First-principles data

With BEEF-vdW, we obtain for ZrSeTe (C2/m, #12) (-0.8% uniaxial strain along [100]) a density of states within about 0.2 eV of the Fermi level of 0.135 states/eV per atom. With LDA, we obtain for NaInS$_2$ (P3m1, #156) a mean electron mass of 0.19 electron masses. With r2SCAN+SOC, we obtain for Ru$_3$CuAl$_2$ (P3m1, #156) a density of states within about 0.2 eV of the Fermi level of 0.870 states/eV per atom. With TM, we obtain for VPd2Au (P4/mmm) (-0.75% uniaxial strain along [100]) a density of states within about 0.2 eV of the Fermi level of 0.860 states/eV per atom, a mean Fermi velocity of 4.192 10⁵ m/s, an energy relative to the unstrained cell of 0.820 meV/atom and a uniaxial stress, positive in tension of -2.094 GPa. Calculations on Mg$_2$Cd$_5$Te$_7$ (R3m, #160) with SCAN+rVV10 yield a calculated smallest direct gap of 1.254 eV. Calculations on TaPtAl (F$\bar{4}$3m, #216) (-3.6% uniaxial strain along [110]) with PBEsol yield an energy relative to the unstrained cell of 16.61 meV/atom and a uniaxial stress, positive in tension of -7.739 GPa. With GW (G0W0@PBE), we obtain for RbSnP (R3m, #160) a calculated smallest direct gap of 1.141 eV. With optB88-vdW, we obtain for La$_2$Rh$_3$Ge (R$\bar{3}$m, #166) (-4.5% biaxial strain in the (0001) plane) a density of states within about 0.2 eV of the Fermi level of 0.607 states/eV per atom. With PBEsol, we obtain for Al4PAs3 (Amm2) (at 2 GPa) (remark: without LO-TO splitting) a top optical phonon of 414 cm⁻¹. Calculations on SrAg$_2$Se$_2$ (P$\bar{3}$m1, #164) with DD-r2SCANH yield a calculated band gap of 1.8 eV. With MACE-MPA-0 (machine-learned potential), we obtain for Na$_2$Pd$_3$O$_4$ (Immm, #71) a volume of 13 Å³ per atom. Calculations on BaRaCaSeO6 (F-43m) with r²SCAN yield a mean electron mass of 0.50 electron masses.